β-silicon nitride, nearest-neighbor C(N)–Si(N) pair, charge -1, spin 1/2, on the N site with 3 Si at a mean 1.73 Å and the N site with 3 Si at a mean 1.73 Å, about C1 symmetry, nucleus: Si with 4 N at 1.69 to 1.73 Å, 2.99 Å from the atom with the most spin by PBEsol on HSE06 geometries (remark: this charge is never the stable one) => net spin within the atom's Voronoi cell 0.014 electrons
a-HfO2-coated a-InGaZnO4, Hf atom (bonded to 6 O at 2.00 to 2.20 Å; 2.5 Å from the defect's centre; 4.9 Å into the amorphous HfO2 from the interface) at an O vacancy (charge +2; 3.3 Å into the amorphous HfO2 from the interface) in a stack by r²SCAN ΔSCF on HSE06 geometries (remark: atoms' shifts narrowly missed their lab check; one small model of the interface; the frozen core made Hf's shifts 21% too large in test molecules) => Hf 4f chemical shift from the average binding energy in the bulk-like region of the amorphous HfO2 in the absence of the defect 0.33 eV
β-silicon carbide, nearest-neighbor Al(Si)–B(Si) pair, 3C polytype, charge -1, spin 1/2, about Cs symmetry, nucleus: C with 1 B at 1.69 Å, 2 Si at 1.89 Å and 1 Al at 2.12 Å, with the most spin by hybrid DFT (HSE06) => smallest-magnitude principal value of the ¹³C hyperfine tensor -1.73 MHz, ¹³C hyperfine tensor eigenvalue with the second-largest absolute value -1.91 MHz, A(¹³C) principal value (largest in magnitude) 114 MHz, core spin-polarisation contribution to the ¹³C Fermi contact term -44.5 MHz
short-circuited W(110)/HfO2(001)/W(110) capacitor with a polar Pca2_1 film, 8 cation planes thick, bcc W strained to fit the film, abrupt single-domain model, polarization counted from cubic fluorite, with 1/2 O removed and 1/2 N added for each outermost cation at its top interface, polarized away from the top interface, planes counted from the interface that the polarization points away from by r²SCAN+rVV10 (remark: not checked against measurements) => cation–anion polar displacement along the film normal in cation plane 2 0.30 Å, cation–anion polar displacement along the film normal in cation plane 3 0.31 Å, cation–anion polar displacement along the film normal in cation plane 4 0.31 Å, cation–anion polar displacement along the film normal in cation plane 5 0.31 Å, cation–anion polar displacement along the film normal in cation plane 6 0.32 Å, cation–anion polar displacement along the film normal in cation plane 7 0.32 Å
otherwise unpassivated GaAs(110) surface, reaction H* + H* → H2(g) (recombinative desorption) at two bonded surface atoms (In-H and As-H), 1.35 nm² cell by r²SCAN+rVV10 => transition-state Bader charge of the reacting As atom -0.58 e, transition-state Bader charge of the reacting In atom 0.86 e
MoCl5* + SiH3* → MoCl4* + SiH3Cl* step on the (110) surface of Mo5Si3 with Si termination by RPBE//rev-vdW-DF2 (remark: a much lower path may exist; only an estimate, as no saddle converged; further bonds break past the saddle) => ETS − EIS, with the reactants adsorbed separately as the initial state 2.48 eV
SiH3Cl* scission to SiH2Cl* + H* on Si-terminated RhSi (011) (MnP structure type, axis convention b < a < c) precovered by 15.2 F nm⁻², 1.58 nm² cell by harmonic transition-state theory on optB88-vdW//rev-vdW-DF2 (remark: the same calculation in rev-vdW-DF2 missed its lab check on clean surfaces' barriers; the surface itself rearranges; the layer rearranges into a lower form than its reference; an adsorbed state may be short-lived; the layer has a lower arrangement that the search missed; counts from the reactant's rearranged layer; the top may be too high, as its layer is in a higher form than the reactant's; may include a further rebuilding of the surface; the layer is metastable; a lower path, on which other bonds change too, may exist; only an estimate, as no saddle converged; may be too fast, as any rise to the separated fragments isn't counted; a reactant or product has no intact minimum) => log10(k1/s⁻¹), forward step, T = 200 °C -12.1, log10(k1/s⁻¹), forward step, T = 300 °C -8.3, log10(k1/s⁻¹), forward step, T = 400 °C -5.6
cubic diamond (carbon), Ru(C) center, charge +1, spin 1/2, about D2d symmetry, nucleus: C with 4 C at 1.53 to 1.55 Å, 3.92 Å from the atom with the most spin, mean of 4 alike by PBEsol on HSE06 geometries (remark: another electronic state than HSE06's; not a gapped ground state in this method) => A_iso(¹³C) 1.91 MHz, dipolar part of the ¹³C hyperfine interaction, (A∥ − A_iso)/2 0.43 MHz, net spin within the atom's Voronoi cell 0.006 electrons
gas-phase reaction ReF6 + N2H4 → Re(NH2NH)F5 + HF by r²SCAN-D4//ωB97X-D3(BJ) (remark: the same calculation in ωB97M-V missed its lab check on activation energies; strong spin-orbit coupling is left out) => ΔH‡(298 K) relative to separated reactants on the doublet surface 0.4 kJ/mol
F adsorbed on clean Ag(100), coverage 9.0 nm⁻², reaction 1/2 F2(g) → F(surface), 1.33 nm² cell by r²SCAN+rVV10 (remark: this method missed its lab check) => ΔEr averaged over coverage from 0 to this value -2.84 eV, average reaction energy from 6.0 per nm² to this coverage -2.55 eV
amorphous In-Ga mixed oxide with a molar In-to-Ga ratio of 1:5, In atom (bonded to 6 O at 2.11 to 2.46 Å), defect-free, quenched sample 6 by r²SCAN with semicore states (remark: such values missed their lab check, which had only other elements; a learned potential made the glass) => C_Q(¹¹⁵In) 179 MHz
dissociation of adsorbed SiHCl3 into adsorbed SiHCl2 and Cl on the I-covered, Si-terminated TaSi2(10-12) surface (6.5 I nm⁻²), 1.53 nm² cell by r²SCAN+rVV10//rev-vdW-DF2 (remark: the same calculation in rev-vdW-DF2 missed its lab check on clean surfaces' barriers; the surface itself rearranges; the layer rearranges into a higher form than its reference, and a lower one may exist; the search may have missed a lower arrangement of the layer) => ETS − E(gas-phase reactant) 2.77 eV
a Ge dangling bond (backed by three Si) near the interface of SiO2 on relaxed Si0.75Ge0.25(001), 0.5 Å into the Si0.75Ge0.25 from interface 2, total charge +1, reaction: Ge-H + H on an anion → bare Ge + H2 by DFT (r2SCAN) (remark: one path at one site in one model; may include a change elsewhere in the stack; only H's modes are counted; the same calculation in HSE06 missed its lab check) => zero-point energy of the transition state minus that of the reactant state, with hydrogen -0.137 eV, ZPE correction to the forward barrier (D) -0.097 eV, zero-point contribution to the barrier of the back reaction with hydrogen -0.015 eV, ZPE correction to the reverse activation energy (D) -0.010 eV, zero-point energy of the products minus that of the reactants, with hydrogen -0.122 eV, ZPE correction to the reaction energy (D) -0.087 eV
otherwise Cl-covered Si(001)-2×1, reaction P(SiH3)3(g) → P(SiH3)2* + SiH3* (dissociative adsorption) at the two atoms of one dimer (bare Si and bare Si), 2.36 nm² cell by r²SCAN+rVV10 (remark: its k-points omit Γ, so the gap may be too wide) => calculated energy gap of the unreacted thin slab including surface states 1.16 eV, calculated thin-slab Eg at the TS including surface states 1.33 eV, calculated energy gap of the thin slab including surface states with the products bound to the surface 1.83 eV
Ge(110) surface with each topmost Ge atom bonded to one H atom, etch step (*Ge)(*GeH)GeF2 → the surface without it + GeF2(g) (GeF2 leaving; once the site has reacted with 1 HF), 1.36 nm² cell by r²SCAN+rVV10 (remark: its k-points omit Γ, so the gap may be too wide) => E_LUMO − E_vac of the slab (after the step, any gaseous product desorbed) -3.61 eV
Fe_2 on clean tetragonal W2N(001) (β-Mo2N structure), lowest form found, including any reaction with the surface by r²SCAN+rVV10 (remark: this method missed its lab check; it reacts with the surface, and a lower structure may well be missing; the slab's magnetism may be an artefact; its magnetic state differs between methods; the surface is metastable, as it has a lower form) => cluster binding energy per atom vs. separated adatoms on the surface (positive = bound) -0.13 eV, E_f/atom, referenced to the bulk metal 0.08 eV, energy released per atom on forming the adsorbed cluster from free gas-phase atoms (positive if exothermic) 4.80 eV
HfZrO4 [Pc], vacancy of Hf, net spin 1 μB at charge -1 and 0 μB at charge -2 by DFT (r2SCAN) (remark: such values missed their lab check) => reorganization energy in charge state -1, from the optimized geometry of charge state -2 1.00 eV, Huang–Rhys factor S for relaxation in charge state -1 from the geometry of charge state -2 24, ħΩ (charge -1, -1/-2 configuration coordinate) 35 meV, reorganization energy in charge state -2, from the optimized geometry of charge state -1 1.44 eV, Huang–Rhys factor S for relaxation in charge state -2 from the geometry of charge state -1 33, ħΩ (charge -2, -1/-2 configuration coordinate) 38 meV
amorphous In2O3 (a-In2O3), O atom (bonded to 4 In at 2.13 to 2.23 Å), defect-free, quenched sample 6 by LAK on r²SCAN geometries (remark: such values missed their lab check; a learned potential made the glass) => ¹⁷O QCC (C_Q) -1.85 MHz
O vacancy holding one H in amorphous In-Sn oxide (In:Sn = 5:1), 7 sampled sites that can trap electrons, Fermi level at the conduction band minimum by HSE06 (relaxed in HSE06) (remark: a learned potential made the glass; not checked against measurements) => fraction of sites with thermodynamically stable charge state +1 100 %
corundum (aluminum oxide), Mn(Al) center, charge 0, spin 2, about C1 symmetry, nucleus: Mn with 6 O at 1.88 to 2.08 Å, part of the defect and with the most spin by hybrid DFT (HSE06) (remark: transition-metal guests' couplings missed their lab check; the orbital term is left out, and may be large) => isotropic ⁵⁵Mn HFC a_iso -144 MHz, A_aniso(⁵⁵Mn) (A∥ = A_iso + 2A_aniso) -34.4 MHz
aluminum arsenide [F-43m], copper on the aluminum sublattice at the As-core 30° Shockley partial dislocation, Burgers vector 1/6⟨112⟩, line along ⟨110⟩, glide plane (111), core structure: glide set, with its core atoms paired along the line, one defect per 16.1 Å of line by HSE06 on r²SCAN geometries (remark: not checked against measurements) => lowest-formation-energy charge state in the dislocation core, EF at midgap -1 e, most stable charge state in the bulk with the Fermi level at mid-gap -1 e, (+1/0) transition level above the bulk valence band maximum for the defect in bulk material 0.08 eV, (0/-1) transition level above the bulk valence band maximum for the defect in bulk material 0.47 eV, (-1/-2) transition level above the bulk valence band maximum for the defect in bulk material 1.05 eV
YAl3N4 (yttrium aluminum nitride) [Cm], Sr(Y) center, an ordered alloy by DD-RSH-CAM (remark: this method missed its lab check) => ε(−/0) − Ev 1.61 eV, Ec − ε(−/0) 2.65 eV
Si–O bond cleavage in Si(OSiH3)(OH)2-OSiH3 (a cluster model of SiO2) by F⁻ in aqueous solution, 2 further explicit waters, etchant at 1 mol/L, associative path by ωB97M-V/C-PCM//B3LYP-D4 (remark: this method missed its lab check) => G_rel of the reactant complex (RC) at 25 °C, with the infinitely separated reactants set to zero 1.6 kJ/mol, G(TS1) − G(separated reactants) for Si–F formation at 25 °C 18.7 kJ/mol, ΔG(separated reactants → intermediate adduct) at 25 °C 7.3 kJ/mol, ΔG(isolated reactants → transition state 2) for cleavage of the Si–O bond at 25 °C 44.7 kJ/mol, Gibbs free energy change from the separated reactants to the product complex at 25 °C 20.4 kJ/mol
tantalum carbide [Fm-3m], Sb diffusing by the vacancy mechanism, on C's site, paired with a vacancy of C by DFT (r2SCAN) => QTAIM (Bader) net atomic charge of Sb at the saddle point -0.30 e, transition-state antimony magnetic moment 0 Bohr magnetons, saddle-point relaxation volume 24.3 Å³, minimum Sb-C distance at the transition state 2.09 Å, minimum Sb-Ta distance at the transition state 2.51 Å
HfB2 [P6/mmm], Zn migration by the vacancy mechanism, on Hf's site, paired with a vacancy of Hf by DFT (r2SCAN) (remark: not checked against measurements; an upper bound; activation energies built on it missed their lab check) => in-plane migration barrier, (001) plane 4.92 eV, upper-bound activation energy for migration in three dimensions 9.03 eV, highest saddle-point energy for solute jumps, relative to the most stable solute–vacancy pair 0.02 eV
the aqueous oxidation of the Ge-Ge bond of Ge(OH)2-Ge on an edge of a ten-atom cage cut from germanium and capped with H, as on a (100) face (a cluster model of germanium) by H2O2, 3 further explicit waters, etchant at 1 mol/L, one-step oxidation by ωB97M-V/SMD//B3LYP-D4 (remark: this method missed its lab check) => reactant complex (RC) electronic energy relative to infinitely separated reactants -55.0 kJ/mol, electronic energy of the transition state relative to the separated reactants (2 Ge-O bonds form, Ge-Ge breaks and O-O breaks) 72.8 kJ/mol, electronic energy of the post-reactive complex measured from the reactants at infinite separation -421.6 kJ/mol
amorphous In-Zn mixed oxide with a molar In-to-Zn ratio of 5:1, O atom (bonded to 4 In; 3.36 Å from the defect) at interstitial H (charge -1; as a hydroxyl; nearest metals In at 2.5 Å, In at 2.5 Å, In at 2.6 Å, In at 2.9 Å and In at 2.9 Å) by LAK on r²SCAN geometries (remark: such values missed their lab check; a learned potential made the glass; the structure isn't a minimum in HSE06; it may ionize in a larger cell; metals trap two of the electrons, and in HSE06 such forms are almost never as stable as charge +1; includes a lasting rearrangement of the glass) => ¹⁷O QCC (C_Q) 2.50 MHz
aminated monoclinic HfO2(001), with 3.8 bridging NH2 and 3.8 bridging OH per nm², etch step *Hf + *OH + HBr(g) → *Hf-Br + H2O(g) (HBr turning OH into H2O), 1.06 nm² cell by r²SCAN+rVV10 (remark: the path doesn't form the gaseous product; the surface is metastable, as it has a lower form) => zero-point energy correction to the activation barrier, relative to the adsorbed state -0.04 eV, ΔZPE of the transition state relative to the separated reactants 0.01 eV
a-InGaZnO4 (low density, 5.24 g/cc), O atom (neighbours Ga at 1.83 Å (which has 4 O), Ga at 1.83 Å (4 O), In at 2.28 Å (6 O)), defect-free, quenched sample 7, 1 eV broadening, energy scale calibrated to ZnO's measured peak by LAK with a full core hole on r²SCAN geometries (remark: not checked against measurements; a learned potential made the glass) => O K-edge XANES peak height (absolute cross section, peak 1 of 3) 0.93 Mb, absolute height of the 2nd of 3 peaks in the oxygen K-edge absorption spectrum 0.75 Mb, O K-edge absorption cross section at the 3rd of 3 peaks 0.46 Mb
Ru diffusing along a symmetric Σ5 (310)[001] tilt boundary in BCC molybdenum by RPBE (remark: the same calculation in r2SCAN missed its lab check) => E_seg relative to the most stable bulk Mo site (negative = bound) -0.64 eV
trimolybdenum silicide [Pm-3n], isolated [110] nanowire with a diameter of 0.87 nm, made, 28 atoms per repeat, as Mo21Si7 by PBEsol on rescaled r²SCAN geometries (remark: not checked against measurements) => per-atom excess energy E_exc vs. bulk (0 K) 1.345 eV/atom, effective surface energy γ_eff at 0 K (excess energy per nominal area) 3.24 J/m²
gaseous Nb(N(CH3)2)(CH3)2Cl2 by ωB97X-D3(BJ) => net dipole moment 3.28 D